Simulation summary

Fe₂Co (P3̄m1) by MEAM (force field) => compression modulus 197 GPa